DFT results

Task: estimate the HSE06 result for Sc2In3Ga3N8 (P3m1).
Answer: unit cell dimension a 3.397 Å and c 21.82 Å

Q: What does r²SCAN give for substitutional aluminum on the bismuth site in A15 BiNb3 (1 in 8)?
A: The unit cell dimension a is 5.335 Å, the average distance from the impurity site to the 12 nearest atoms is 2.906 Å and the atomic volume change ΔΩ/Ω_0 is -0.910 %.